DFT results

Compound, Case, Functional, Remark, Bond dissociation energy at 0 K [eV]
gas-phase dissociation Mo(MeCp)(NO) → Mo(MeCp) + NO, -, B2GP-PLYP-D3(BJ)//ωB97X-D3(BJ), not checked against measurements; a ground state's spin is unsure; spin-contaminated, 3.35
gas-phase dissociation Pd(allyl)(NH2) → Pd(NH2) + allyl, -, PBE0-D3(BJ)//ωB97X-D3(BJ), not checked against measurements, 2.64
gas-phase bond fission of SbH2I yielding SbH2 + I, -, B2GP-PLYP-D3(BJ)//ωB97X-D3(BJ), not checked against measurements, 2.11
the gas-phase dissociation Co(EtCp) → Co + EtCp, -, PBE0-D3(BJ)//ωB97X-D3(BJ), not checked against measurements, 2.69
gas-phase dissociation InMe2(CH2Ph) → InMe(CH2Ph) + CH3, -, PBE0-D3(BJ)//ωB97X-D3(BJ), not checked against measurements, 2.53
the gas-phase dissociation SiF(NHMe) → SiF + NHMe, -, ωB97M-V//ωB97X-D3(BJ), not checked against measurements, 4.44
gas-phase dissociation TeHEt → TeH + C2H5, -, PBE0-D3(BJ)//ωB97X-D3(BJ), not checked against measurements, 2.10
gas-phase bond fission of NbF3 yielding NbF2 + F, -, CCSD(T)//ωB97X-D3(BJ), not checked against measurements; a ground state's spin is unsure, 5.66
the gas-phase dissociation SeO2(OH)2 → SeO2(OH) + OH, -, PBE0-D3(BJ)//ωB97X-D3(BJ), not checked against measurements, 2.68
the gas-phase dissociation CF3CH2OCF2CHF2 → CHF2CFOCH2CF3 + F, "parent molecule: 1,1,2,2-tetrafluoroethyl 2,2,2-trifluoroethyl ether", ωB97M-V//ωB97X-D3(BJ), not checked against measurements, 5.26
gas-phase bond fission of BH2(NCO) yielding BH(NCO) + H, -, PBE0-D3(BJ)//ωB97X-D3(BJ), not checked against measurements, 4.16
gas-phase dissociation nBuOH → CH2CH2OH + C2H5, parent molecule: 1-butanol, r²SCAN-D4//ωB97X-D3(BJ), not checked against measurements, 3.32